Simulation summary

4H-silicon carbide (P63mc), H–vacancy defect pair (H_i–V_Si), 4H polytype, charge -2, spin 1/2, on the quasi-cubic site of Si, about C1 symmetry, nucleus: H with 1 C at 1.10 Å, part of the defect, 2.56 Å from the atom with the most spin
functional: PBEsol on HSE06 geometries
isotropic component of the ¹H hyperfine tensor: 0.71 MHz
electron–nuclear dipolar coupling A_dip of ¹H (A∥ = A_iso + 2A_dip): 2.96 MHz
Voronoi spin population of the atom: 0.020 electrons

α-quartz silica (P3221), H–B defect pair (H_i–B_Si), charge -1, spin 1/2, about C1 symmetry, nucleus: H with 6 O at 2.21 to 2.49 Å and 2 Si at 2.37 to 2.47 Å, part of the defect and with the most spin
functional: r²SCAN on HSE06 geometries
remark: this charge is never the stable one
isotropic component of the ¹H hyperfine tensor: 1426 MHz
electron–nuclear dipolar coupling A_dip of ¹H (A∥ = A_iso + 2A_dip): 3.23 MHz
Voronoi spin population of the atom: 0.800 electrons

sapphire (alumina), H–H defect pair (H_i–H_i), charge +1, spin 1/2, about C1 symmetry, nucleus: H with 1 O at 1.06 Å and 1 H at 1.14 Å, part of the defect, 1.14 Å from the atom with the most spin
functional: PBEsol on HSE06 geometries
remark: this charge is never the stable one
isotropic component of the ¹H hyperfine tensor: 78.3 MHz
electron–nuclear dipolar coupling A_dip of ¹H (A∥ = A_iso + 2A_dip): 41.5 MHz
Voronoi spin population of the atom: 0.090 electrons

anatase (titanium dioxide), H–N defect pair (H_i–N_O), charge +1, spin 1/2, about Cs symmetry, nucleus: H with 1 N at 1.03 Å, part of the defect, 1.03 Å from the atom with the most spin
functional: r²SCAN on HSE06 geometries
remark: this charge is never the stable one
isotropic component of the ¹H hyperfine tensor: -53.6 MHz
electron–nuclear dipolar coupling A_dip of ¹H (A∥ = A_iso + 2A_dip): 26.0 MHz
Voronoi spin population of the atom: 0.048 electrons

monoclinic zirconia, H–H defect pair (H_i–H_i), charge -1, spin 1/2, about C1 symmetry, nucleus: H with 1 O at 0.98 Å and 1 Zr at 2.40 Å, part of the defect, 2.4 Å from the atom with the most spin
functional: DD-PBE0 on HSE06 geometries
remark: this charge is never the stable one
isotropic component of the ¹H hyperfine tensor: 12.3 MHz
electron–nuclear dipolar coupling A_dip of ¹H (A∥ = A_iso + 2A_dip): 2.42 MHz
Voronoi spin population of the atom: 0.015 electrons

diamond cubic Si (Fd-3m), Ag on Si's site next to interstitial H, charge -1, spin 1/2, about Cs symmetry, nucleus: H with 1 Si at 1.55 Å and 1 Ag at 1.76 Å, part of the defect, 2.92 Å from the atom with the most spin
functional: HSE
remark: not fully relaxed
isotropic component of the ¹H hyperfine tensor: -0.98 MHz
electron–nuclear dipolar coupling A_dip of ¹H (A∥ = A_iso + 2A_dip): -1.54 MHz
Voronoi spin population of the atom: 0.024 electrons